{"formula": "Zn₃V", "sg": "P6₃/mmc", "xc": "SevenNet-0 (machine-learned potential)", "lowest zone-center optical phonon frequency (negative if imaginary) [cm-1]": 61.59}
{"formula": "Cr6PdGa", "sg": "Pm-3", "xc": "PET-OMat-S (machine-learned potential)", "lowest zone-center optical phonon frequency (negative if imaginary) [cm-1]": 111.0}
{"formula": "Ba4SiBr4", "sg": "C2/m", "xc": "PET-MAD-S 1.6 (machine-learned potential)", "lowest zone-center optical phonon frequency (negative if imaginary) [cm-1]": 33.98}
{"formula": "CClN", "sg": "Pmmn", "case": "at 1.5 GPa", "xc": "PBEsol+D3(BJ)", "lowest zone-center optical phonon frequency (negative if imaginary) [cm-1]": 88.62}
{"formula": "calcium disulphide (CaS₂)", "sg": "C2/c", "xc": "MACE-MPA-0 (machine-learned potential)", "lowest zone-center optical phonon frequency (negative if imaginary) [cm-1]": 86.05}
{"formula": "dolomite MgCaC₂O₆", "xc": "r²SCAN", "lowest zone-center optical phonon frequency (negative if imaginary) [cm-1]": 152.3, "orientationally averaged electronic relative permittivity ε_r,∞": 2.656, "long-wavelength refractive index n_∞ averaged over polarisation directions": 1.630, "birefringence (n_e − n_o)": -0.172, "experiment": "refractive index 1.6 (dolomite, powder, at 589 nm, average over orientations), size of the birefringence 0.179 (dolomite, at 589 nm)"}
{"formula": "AsSeCl", "sg": "P2₁/m", "xc": "MACE-MPA-0+D3(BJ) (machine-learned potential)", "lowest zone-center optical phonon frequency (negative if imaginary) [cm-1]": 52.52}
{"formula": "PdNi6Ag3Sn2", "sg": "P-3m1", "xc": "SevenNet-0 (machine-learned potential)", "lowest zone-center optical phonon frequency (negative if imaginary) [cm-1]": 40.41}
{"formula": "PtCo₂Fe₉", "sg": "P4/mmm", "xc": "PBEsol", "lowest zone-center optical phonon frequency (negative if imaginary) [cm-1]": 120.0}
{"formula": "CoFeMoGe", "sg": "F4̄3m", "xc": "MACE-MPA-0 (machine-learned potential)", "lowest zone-center optical phonon frequency (negative if imaginary) [cm-1]": 142.8}
{"formula": "Eu3Bi2", "sg": "R-3c", "xc": "PBEsol", "lowest zone-center optical phonon frequency (negative if imaginary) [cm-1]": 30.07}
{"formula": "WCr₆Si", "sg": "Pm3̄", "xc": "HSE06", "lowest zone-center optical phonon frequency (negative if imaginary) [cm-1]": 153.6}
{"formula": "Nb2In", "sg": "I4/mmm", "xc": "PET-OMAD-S (machine-learned potential)", "lowest zone-center optical phonon frequency (negative if imaginary) [cm-1]": 149.6}
{"formula": "Ta₅ZrC₃Ge₃", "sg": "P3m1", "xc": "MACE-MPA-0 (machine-learned potential)", "lowest zone-center optical phonon frequency (negative if imaginary) [cm-1]": -37.04}
{"formula": "C₉H₈BrNTe", "sg": "P1̄", "xc": "rVV10", "lowest zone-center optical phonon frequency (negative if imaginary) [cm-1]": 26.05}
{"formula": "Cd₂BeSSe₂", "sg": "Cm", "xc": "PET-OMat-S+D3(BJ) (machine-learned potential)", "lowest zone-center optical phonon frequency (negative if imaginary) [cm-1]": 45.46}